First-principles data

Y2ZnIn in P4/mmm was studied in r2SCAN, where its shear modulus equals 38.1 GPa, its Young's modulus E equals 95.6 GPa, its Poisson's ratio ν equals 0.25, its theoretical density equals 6.07 g/cc, its hydrostatic bulk modulus equals 64.5 GPa and its elastic anisotropy index Aᵁ equals 1.2. TiFePd₆ intermetallic in P4/mmm was studied in r2SCAN, where its shear modulus equals 81.0 GPa, its Young's modulus E equals 213 GPa, its Poisson's ratio ν equals 0.31, its theoretical density equals 10.6 g/cc, its hydrostatic bulk modulus equals 191 GPa and its elastic anisotropy index Aᵁ equals 0.77. Ca₂Pd₄GaSn₃ intermetallic in P4̄m2 was studied in r2SCAN, where its shear modulus equals 14.8 GPa, its Young's modulus E equals 42.0 GPa, its Poisson's ratio ν equals 0.42, its theoretical density equals 7.22 g/cc, its hydrostatic bulk modulus equals 77.4 GPa and its elastic anisotropy index Aᵁ equals 1.9. Cs2CaCdBi2 in P-4m2 was studied in r2SCAN+rVV10, where its shear modulus equals 9.1 GPa, its Young's modulus E equals 23.5 GPa, its Poisson's ratio ν equals 0.30, its theoretical density equals 5.74 g/cc, its hydrostatic bulk modulus equals 19.5 GPa and its elastic anisotropy index Aᵁ equals 1.8. Y₃Ni₂Ir₇ intermetallic in R3̄m was studied in r2SCAN, where its shear modulus equals 79.2 GPa, its Young's modulus E equals 212 GPa, its Poisson's ratio ν equals 0.34, its theoretical density equals 14.3 g/cc, its hydrostatic bulk modulus equals 219 GPa and its elastic anisotropy index Aᵁ equals 0.56. Within r2SCAN, Zn2GaPN4 in I-4 is found to have a shear modulus of 110 GPa, a Young's modulus E of 279 GPa, a Poisson's ratio ν of 0.27, a theoretical density of 5.63 g/cc, a hydrostatic bulk modulus of 200 GPa and an elastic anisotropy index Aᵁ of 0.79. Within r2SCAN+U, the aluminum vanadium fluoride Al₂VF₉ in P3̄m1 is found to have a shear modulus of 67.8 GPa, a Young's modulus E of 173 GPa, a Poisson's ratio ν of 0.28, a theoretical density of 3.04 g/cc, a hydrostatic bulk modulus of 128 GPa and an elastic anisotropy index Aᵁ of 1.8. AgAuGa₄ intermetallic in P4/mmm was studied in r2SCAN, where its shear modulus equals 13.5 GPa, its Young's modulus E equals 38.1 GPa, its Poisson's ratio ν equals 0.42, its theoretical density equals 8.47 g/cc, its hydrostatic bulk modulus equals 76.2 GPa and its elastic anisotropy index Aᵁ equals 2.1. Within r2SCAN, Sr₃Y(BO₃)₃ in R3̄ is found to have a shear modulus of 40.4 GPa, a Young's modulus E of 98.8 GPa, a Poisson's ratio ν of 0.22, a theoretical density of 4.23 g/cc, a hydrostatic bulk modulus of 59.5 GPa and an elastic anisotropy index Aᵁ of 0.52. Mg₅AgAu₆ intermetallic in Immm was studied in r2SCAN, where its shear modulus equals 24.9 GPa, its Young's modulus E equals 68.7 GPa, its Poisson's ratio ν equals 0.38, its theoretical density equals 11.2 g/cc, its hydrostatic bulk modulus equals 96.4 GPa and its elastic anisotropy index Aᵁ equals 8.2. Within r2SCAN+rVV10, MnGeSe₃ in R3̄ is found to have a shear modulus of 14.4 GPa, a Young's modulus E of 38.2 GPa, a Poisson's ratio ν of 0.33, a theoretical density of 5.32 g/cc, a hydrostatic bulk modulus of 30.8 GPa and an elastic anisotropy index Aᵁ of 4.9. Within r2SCAN+rVV10, TlRe₃S₄Cl₂ in P1̄ is found to have a shear modulus of 15.9 GPa, a Young's modulus E of 39.7 GPa, a Poisson's ratio ν of 0.25, a theoretical density of 7.12 g/cc, a hydrostatic bulk modulus of 22.9 GPa and an elastic anisotropy index Aᵁ of 2.0.